Calculations on the neutral N vacancy (VN) in CaLuHfN3 (P3112, trigonal) with r2SCAN yield a M_tot(with vacancy) − M_tot(pristine) of 0.00 μ_B.

Calculations on the neutral Cd vacancy (VCd) in Na2CdTe2 (Ibam, orthorhombic) with r2SCAN+rVV10 yield a M_tot(with vacancy) − M_tot(pristine) of 0.00 μ_B.

Calculations on the neutral O vacancy (VO) in Al2Cr3O12 (Pbcn, orthorhombic) with r2SCAN yield a M_tot(with vacancy) − M_tot(pristine) of 2 μ_B.

With r2SCAN, we obtain for the neutral Zn vacancy (VZn) in Sc2AgZn (P4/mmm, tetragonal) a M_tot(with vacancy) − M_tot(pristine) of 0.00 μ_B.

With r2SCAN+rVV10, we obtain for the neutral S vacancy (VS) in Ca6Bi2S9 (P-31m, trigonal) a M_tot(with vacancy) − M_tot(pristine) of 0.00 μ_B.

With r2SCAN+rVV10, we obtain for the neutral Se vacancy (VSe) in Sc4Te4Se (C2/m, monoclinic) a M_tot(with vacancy) − M_tot(pristine) of 0.00 μ_B.

Calculations on a neutral N vacancy in Sc5Zr5N4 (P-3m1) with r2SCAN yield a M_tot(with vacancy) − M_tot(pristine) of 0.00 μ_B.

Calculations on the neutral I vacancy (VI) in CaMgBiI (R-3m, rhombohedral) with r2SCAN+rVV10 yield a M_tot(with vacancy) − M_tot(pristine) of 1 μ_B.

With r2SCAN, we obtain for the neutral Mn vacancy (VMn) in MnNiAl2 (P4/mmm, tetragonal) a M_tot(with vacancy) − M_tot(pristine) of -2.72 μ_B.

With r2SCAN, we obtain for the neutral Ca vacancy (VCa) in Ca6HgSn2Te9 (P-31m, trigonal) a M_tot(with vacancy) − M_tot(pristine) of 0.00 μ_B.

Calculations on a neutral O vacancy in delafossite CuAlO2 (R-3m) with r2SCAN yield a M_tot(with vacancy) − M_tot(pristine) of 0.00 μ_B.

Calculations on the neutral Al vacancy (VAl) in Ti2W2AlC3 (P63/mmc, hexagonal) with r2SCAN yield a M_tot(with vacancy) − M_tot(pristine) of 0.00 μ_B.

With r2SCAN, we obtain for the neutral Zr vacancy (VZr) in Ba2ZrNbO6 (R-3m, rhombohedral) a M_tot(with vacancy) − M_tot(pristine) of 0.00 μ_B.

Calculations on the neutral N vacancy (VN) in Sr12GeAs3N4 (Pm, monoclinic) with r2SCAN yield a M_tot(with vacancy) − M_tot(pristine) of -1.54 μ_B.

With r2SCAN, we obtain for the neutral Pb vacancy (VPb) in KNaPb4Bi2Se4S4 (P2/m, monoclinic) a M_tot(with vacancy) − M_tot(pristine) of 0.00 μ_B.

Calculations on the neutral N vacancy (VN) in Mn10Si9BN20 (I-4, tetragonal) with r2SCAN yield a M_tot(with vacancy) − M_tot(pristine) of 0.11 μ_B.

Calculations on the neutral Se vacancy (VSe) in ordered SrTe0.5Se0.5 (R-3m, rhombohedral) with r2SCAN+rVV10 yield a M_tot(with vacancy) − M_tot(pristine) of 0.00 μ_B.

Calculations on the neutral N vacancy (VN) in Li2TiN2 (Ibca, orthorhombic) with r2SCAN (remark: unsure) yield a M_tot(with vacancy) − M_tot(pristine) of 0.00 μ_B.

Calculations on a neutral Pt vacancy in HfPt5Sn (P4/mmm) with r2SCAN yield a M_tot(with vacancy) − M_tot(pristine) of 0.00 μ_B.

Calculations on the neutral Se vacancy (VSe) in Sc2Te2Se (P63/mmc, hexagonal) with r2SCAN yield a M_tot(with vacancy) − M_tot(pristine) of 0.00 μ_B.

With r2SCAN, we obtain for a neutral Pt vacancy in Pt3Ga5 (I4/m) a M_tot(with vacancy) − M_tot(pristine) of 0.00 μ_B.

Calculations on the neutral O vacancy (VO) in Li8Mn13O32 (R32, rhombohedral) with r2SCAN yield a M_tot(with vacancy) − M_tot(pristine) of 2 μ_B.

With r2SCAN, we obtain for a neutral Ni vacancy in NiPd3Si4 (C2/m) a M_tot(with vacancy) − M_tot(pristine) of 0.00 μ_B.

With r2SCAN+rVV10, we obtain for the neutral O vacancy (VO) in Ba4Fe6O12(SeO4) (I-43m, cubic) a M_tot(with vacancy) − M_tot(pristine) of 0.00 μ_B.